DFT results

## Rb₂KRhF₆ (Fm3̄m)
PBEsol results
remark: without LO-TO splitting
highest-frequency Γ mode without LO–TO splitting: 553 cm-1